First-principles data

Formula & Symmetry & Theory & Result \\
\hline
CrPd5Au2 & I4/mmm & r2SCAN & average Bader charge of Cr 1.03 e; average Bader charge of Pd -0.08 e; average Bader charge of Au -0.31 e \\
Cu4Au4Zn3 & No. 71 & r2SCAN & average Bader charge of Cu 0.17 e; average Bader charge of Au -0.56 e; average Bader charge of Zn 0.52 e \\
NbNi2Zn2 & No. 65 & r2SCAN & average Bader charge of Nb 0.82 e; average Bader charge of Ni -0.53 e; average Bader charge of Zn 0.12 e \\
C18H8F6N2 & P21/c & r²SCAN+rVV10 & average Bader charge of C 0.32 e; average Bader charge of H 0.10 e; average Bader charge of N -1.23 e; average Bader charge of F -0.68 e \\
KSnMoF6 & No. 143 & r²SCAN+U & average Bader charge of K 0.91 e; average Bader charge of Sn 1.64 e; average Bader charge of Mo 2.14 e; average Bader charge of F -0.78 e \\
Au6ZnIn & No. 123 & r2SCAN & average Bader charge of Au -0.27 e; average Bader charge of Zn 0.70 e; average Bader charge of In 0.91 e \\
Ba2Ag5In5 & No. 38 & r2SCAN & average Bader charge of Ba 1.29 e; average Bader charge of Ag -0.50 e; average Bader charge of In -0.01 e \\
VWO4 & No. 60 & r²SCAN+U & average Bader charge of V 1.95 e; average Bader charge of W 2.91 e; average Bader charge of O -1.21 e \\